Calculated properties

O12 Se1 Y6 (space group R-3), Y vacancy (VY) / r2SCAN with HSE06 band edges / zero-phonon line for electron capture in charge state -2: 1.81 eV / structural relaxation energy after a defect of charge -2 captures an electron: 1.26 eV / mean energy of the phonons coupled to electron capture by a center of charge -2: 49 meV / lower bound on the Huang–Rhys factor S for electron capture in charge state -2: 25.8 / classical electron capture barrier for charge state -2: 0.06 eV
Mo1 S4 Se2 V2 (space group P3m1), (0001)-oriented surface, S termination above V, S and Se / r2SCAN+rVV10 / mean surface excess energy per unit area: 0.18 J m⁻² / cleavage energy: 22.5 meV/Å² / mean direction-averaged surface stress (tensile positive): 0.0 N/m
ordered Hf<sub>0.5</sub>Zr<sub>0.5</sub>O<sub>2</sub> (space group Pc), Y–F complex (YZr–FO), ordered alloy / PBE0 / pair binding energy (F<sub>O</sub><sup>•</sup> + Y<sub>Zr</sub><sup>×</sup> ⇌ (F<sub>O</sub>-Y<sub>Zr</sub>)<sup>•</sup>, isolated defects minus complex): 0.28 eV / pair binding energy (F<sub>O</sub><sup>•</sup> + Y<sub>Zr</sub>′ ⇌ (F<sub>O</sub>-Y<sub>Zr</sub>)<sup>×</sup>, isolated defects minus complex): 0.40 eV
Cu4 Se4 Ti1 (space group I-42m), (112)-oriented surface, Ti termination above 4 Se and, on the other side, 4 Cu termination above 4 Se / r2SCAN / mean surface excess energy per unit area: 0.51 J m⁻² / unoccupied surface-state depth (E<sub>c</sub> − E<sub>ss</sub>): 0.79 eV / mean direction-averaged surface stress (tensile positive): -0.1 N/m